First-principles data

rev-vdW-DF2 predicts that Ni(PF3) on nickel-terminated δ-Ni2Si(100) (axes b < a < c) with a pre-existing SiCl coverage of 8.6 per nm² (1.05 nm² cell) (remark: the layer rearranges into a higher form than its reference, and a lower one may exist; the layer has a lower arrangement that the search missed) has a shortest nickel-nickel bond from adsorbate to surface of 2.56 Å, a nickel–phosphorus bond length in the adsorbate of 2.18 Å and a fluorine–phosphorus bond length in the adsorbate of 1.57 Å.